Computed values

| formula | space group | system | functional | remark | result |
|---|---|---|---|---|---|
| monoclinic Au<sub>3</sub>Ag<sub>8</sub> | C2/m, No. 12 | - | SevenNet-l3i5 (machine-learned potential) | without LO-TO splitting | ω<sub>max</sub>(Γ) 147 cm^-1 |
| rhombohedral KMg<sub>2</sub>Cd<sub>2</sub>As<sub>3</sub> | R-3m, No. 166 | point defect V<sub>As</sub><sup>0</sup> (4-fold site), 32-atom cell, from the pure elements | AM05 | doubtful: it includes the strain energy of another functional's geometry | defect formation energy 2.07 eV |
| tetragonal CrPt<sub>2</sub>Ni | P4/mmm, No. 123 | - | optB86b-vdW | - | density of states within about 0.4 eV of the Fermi energy 1.210 states/eV per atom; spin polarisation in the vicinity of the Fermi level 63.84 %; maximum local spin moment 2.636 Bohr magnetons |
| tetragonal La<sub>2</sub>Rh<sub>3</sub>AlSi<sub>4</sub> | P-4m2, No. 115 | point defect V<sub>Si</sub><sup>0</sup> (site 2 of 3), 30-atom cell, from the pure elements | TM | doubtful: it includes the strain energy of another functional's geometry | defect formation energy 2.34 eV |
| tetragonal CaNb<sub>2</sub>Ir<sub>2</sub> | I4/mmm, No. 139 | point defect Ca<sub>Ir</sub><sup>0</sup>, 25-atom cell, from the pure elements | mBEEF | doubtful: it includes the strain energy of another functional's geometry | defect formation energy 5.71 eV |
| rhombohedral BaFe<sub>2</sub>P<sub>2</sub>O<sub>8</sub> | R-3, No. 148 | point defect As<sub>P</sub>, 1 in 8 | r²SCAN+rVV10 | - | total magnetic moment per cell 32 Bohr magnetons; maximum local spin moment 3.619 Bohr magnetons |
| Y3CuZn2 | P4/mmm | (110) surface, 9.8 Å film | BEEF-vdW | - | calculated bandgap energy 0.00 eV |
| InPb2I5 | Fmmm | neutral I interstitial, 32-atom cell, from the pure elements | PBEsol | - | defect formation energy 1.69 eV |
| monoclinic BaLa<sub>8</sub>Ir<sub>4</sub> | C2/m, No. 12 | - | r²SCAN | - | calculated bandgap energy 0.00 eV |
| 1T-TiS2 | P-3m1 | Ru substituting for Ti, 1 in 9 | r²SCAN+rVV10 | - | substitution energy E<sub>sub</sub> 3.83 eV |
| CoPt<sub>3</sub>Ni<sub>3</sub> | - | slab model of the (010) surface, about 7 Å thick (on the ordered crystal's own axes), with Pd for the outermost Pt | PBEsol | - | calculated bandgap energy 0.00 eV |
| MnBiS2Br | C2/m | (100) surface, 18.7 Å film | PBEsol | not the ground state | calculated bandgap energy 0.00 eV |
| HfSbTe4 | C2/m | sheet, 2 layers | HSE06+D3(BJ) | - | calculated bandgap energy 0.00 eV |
| PtPd6Au | P4/mmm | - | mBEEF | - | density of states within about 0.4 eV of the Fermi energy 1.489 states/eV per atom |
| triclinic Hf<sub>3</sub>ZrO | P1, No. 1 | point defect O<sub>i</sub><sup>0</sup>, 30-atom cell, from the pure elements | HSE06 | doubtful: it includes the strain energy of another functional's geometry | defect formation energy -5.33 eV |
| hexagonal Zr<sub>3</sub>NiCu<sub>2</sub>Al<sub>3</sub> | P-62m, No. 189 | (10-10)-oriented surface, 16.9 Å film | HSE06 | - | density of states within about 0.2 eV of the Fermi energy 0.346 states/eV per atom |
| monoclinic Hf<sub>8</sub>C<sub>3</sub>N<sub>2</sub> | C2/m, No. 12 | point defect V<sub>Hf</sub><sup>0</sup> (next to 2 C and 1 N), 26-atom cell | r²SCAN+SOC | - | density of states within about 0.4 eV of the Fermi energy 0.359 states/eV per atom |
| monoclinic Mg<sub>3</sub>Cd<sub>2</sub>Zn<sub>3</sub>O<sub>8</sub> | Cm, No. 8 | point defect N<sub>O</sub> (site 4 of 8), 1 in 16 | PBEsol | - | total magnetic moment per cell 1 Bohr magnetons; maximum local spin moment 0.509 Bohr magnetons |
| monoclinic CaYAgS<sub>3</sub> | P2<sub>1</sub>/m, No. 11 | (001)-oriented surface, 8.8 Å film | HSE06 | - | surface energy per unit area 0.41 J/m^2 |
| monoclinic Ag<sub>2</sub>Sn<sub>2</sub>SiGe<sub>3</sub>Te<sub>8</sub> | C2/m, No. 12 | - | SevenNet-l3i5 (machine-learned potential) | - | K<sub>0</sub> 46 GPa |
| WMoCr | P3m1 | neutral W vacancy (14-fold site), 36-atom cell, from the pure elements | r²SCAN | - | defect formation energy 3.86 eV |
| hexagonal Zr<sub>2</sub>TiN | P6<sub>3</sub>/mmc, No. 194 | (10-10)-oriented surface, 11.0 Å film | HSE06 | - | density of states within about 0.2 eV of the Fermi energy 0.663 states/eV per atom |
| tetragonal FrTl<sub>2</sub>Cl<sub>3</sub> | I4/mmm, No. 139 | - | mBEEF | doubtful: it includes the strain energy of another functional's geometry | ΔE<sub>f</sub> -1.50 eV per atom |
| monoclinic ThPbI<sub>5</sub>Br | Cc, No. 9 | - | r²SCAN | - | directionally averaged hole effective mass (harmonic mean) 0.591 m_0; max. Γ phonon freq. (computed cell) 179.3 cm^-1; enthalpy of mixing ΔH<sub>mix</sub> from the P-31c end members ThPbI<sub>6</sub> and ThPbBr<sub>6</sub> 2.662 meV atom⁻¹ |